Calculated properties

Task: estimate the SevenNet-l3i5 (machine-learned potential) result for IrCoGe₂ in #26.
Answer: lowest zone-centre optic mode frequency (negative when imaginary) 85.47 cm⁻¹

Task: estimate the PET-MAD-S 1.6 (machine-learned potential) result for Ga₂Sc₃N₅ in #12.
Answer: lowest zone-centre optic mode frequency (negative when imaginary) 79.98 cm⁻¹

Task: estimate the GGA-PBEsol result for CdZnLi₂Rb₂Se₄ in #21.
Answer: lowest zone-centre optic mode frequency (negative when imaginary) 51.83 cm⁻¹, orientationally averaged electronic relative permittivity ε_r,∞ 5.302 and isotropically averaged refractive index n(λ → ∞) 2.303

Q: What does PET-OMat-S (machine-learned potential) give for Rh₉CrTa₂ in #164?
A: The lowest zone-centre optic mode frequency (negative when imaginary) is 97.57 cm⁻¹.

Q: What does GGA-PBEsol give for BeCd4S5 in I-4 (at 0.5 GPa)?
A: The lowest zone-centre optic mode frequency (negative when imaginary) is 61.93 cm⁻¹, the orientationally averaged electronic relative permittivity ε_r,∞ is 6.209, the isotropically averaged refractive index n(λ → ∞) is 2.492 and the optical birefringence (extraordinary minus ordinary) is 0.009.

Task: estimate the GGA-PBEsol result for InTaZr₂ in #123.
Answer: lowest zone-centre optic mode frequency (negative when imaginary) 117.2 cm⁻¹, phonon-limited in-plane resistivity ρ_ab at 300 K 38.36 μΩ cm, phonon-limited electrical resistivity ρ_c at 300 K 119.4 μΩ cm, electron-phonon coupling parameter 0.876 and electron mean free path at 300 K 2.457 nm

Q: What does AM05 give for InPt₂Zn in #25?
A: The lowest zone-centre optic mode frequency (negative when imaginary) is 47.67 cm⁻¹.

Q: What does r2SCAN+D3(BJ) give for laitakarite (Bi₄Se₂S) (at 4.5 GPa)?
A: The lowest zone-centre optic mode frequency (negative when imaginary) is 34.32 cm⁻¹.

Task: estimate the DFT-LDA result for TlF in #129 (at 1 GPa).
Answer: lowest zone-centre optic mode frequency (negative when imaginary) 42.60 cm⁻¹

Task: estimate the GGA-PBEsol result for Ca2Sn3O8 in C2/m (at 15 GPa).
Answer: lowest zone-centre optic mode frequency (negative when imaginary) 110.6 cm⁻¹, orientationally averaged electronic relative permittivity ε_r,∞ 3.743 and isotropically averaged refractive index n(λ → ∞) 1.935

Q: What does r²SCAN give for Ga₄InCuTe₈ in #111?
A: The lowest zone-centre optic mode frequency (negative when imaginary) is 41.23 cm⁻¹, the κ_l,avg (300 K) is 4.451 W/m-K, the lattice thermal conductivity perpendicular to the c axis at 300 K is 4.802 W/m-K, the lattice contribution to the c-axis thermal conductivity at 300 K is 3.749 W/m-K and the mean phonon thermal conductivity κ_ph at 300 K, excluding phonon-isotope scattering is 4.525 W/m-K.

Q: What does MACE-MPA-0 (machine-learned potential) give for AlAg₆Zn in #187?
A: The lowest zone-centre optic mode frequency (negative when imaginary) is 33.21 cm⁻¹.

Q: What does PET-OMAD-S (machine-learned potential) give for PbRhTiLi in #216?
A: The lowest zone-centre optic mode frequency (negative when imaginary) is 162.0 cm⁻¹, the κ_l,avg (300 K) is 4.828 W/m-K and the mean phonon thermal conductivity κ_ph at 300 K, excluding phonon-isotope scattering is 4.869 W/m-K.

Q: What does GGA-PBEsol give for Mg3GaO in Pm-3m?
A: The lowest zone-centre optic mode frequency (negative when imaginary) is 158.5 cm⁻¹, the electron-phonon coupling parameter is 0.422 and the electron mean free path at 300 K is 10.50 nm.

Q: What does r²SCAN give for WC-type RuB ((10-10) biaxial strain, ε_∥ = +2%, ε_⊥ = 0)?
A: The lowest zone-centre optic mode frequency (negative when imaginary) is 477.6 cm⁻¹.

Q: What does HSE03 give for WAlO4 in Cmmm?
A: The lowest zone-centre optic mode frequency (negative when imaginary) is 168.2 cm⁻¹.

Q: What does GGA-PBEsol give for InHfSc₂C in #123?
A: The lowest zone-centre optic mode frequency (negative when imaginary) is 123.4 cm⁻¹, the phonon-limited in-plane resistivity ρ_ab at 300 K is 27.08 μΩ cm, the phonon-limited electrical resistivity ρ_c at 300 K is 20.89 μΩ cm, the electron-phonon coupling parameter is 0.194 and the electron mean free path at 300 K is 8.890 nm.

Task: estimate the r²SCAN result for Ba2Zn4Al2SiGe in Amm2 (-2.25% uniaxial strain along [001]).
Answer: lowest zone-centre optic mode frequency (negative when imaginary) 53.24 cm⁻¹

Q: What does PET-MAD-S 1.6 (machine-learned potential) give for Au₂NaCsF₈ in #44?
A: The lowest zone-centre optic mode frequency (negative when imaginary) is -82.52 cm⁻¹.

Task: estimate the GGA-PBEsol result for Mn₂Ge in #194 ([0001]–[11-20] shear strain: +3%).
Answer: lowest zone-centre optic mode frequency (negative when imaginary) -59.49 cm⁻¹

Task: estimate the GGA-PBEsol result for Pt₃TaMg₂ in #123.
Answer: lowest zone-centre optic mode frequency (negative when imaginary) 62.21 cm⁻¹, phonon-limited in-plane resistivity ρ_ab at 300 K 9.394 μΩ cm, phonon-limited electrical resistivity ρ_c at 300 K 8.728 μΩ cm, electron-phonon coupling parameter 0.314 and electron mean free path at 300 K 17.31 nm

Task: estimate the r²SCAN result for CuHg2GaS4 in I-4.
Answer: lowest zone-centre optic mode frequency (negative when imaginary) 35.56 cm⁻¹

Task: estimate the GGA-PBEsol result for GaRhSr in #129 (biaxially strained by +1.5% in the (001) plane).
Answer: lowest zone-centre optic mode frequency (negative when imaginary) 92.94 cm⁻¹

Task: estimate the GGA-PBEsol result for TlAgGeBr₆ in #149.
Answer: lowest zone-centre optic mode frequency (negative when imaginary) 12.07 cm⁻¹